Computed values

According to DFT-r2SCAN, La2Ni14Si3 in R-3m, no. 166 has a density of 8.18 g/cm³, a signed distance to the hull of all other phases (positive above) of 21 meV/atom, a cohesion energy of 5.00 eV/atom and a Fermi-level density of states of 0.75 per eV per atom.
At the PBE+U level, Ag5Zn2Fe3O10 in C2/m shows a density of 6.46 g/cm³ and a Fermi-level density of states of 0.47 per eV per atom.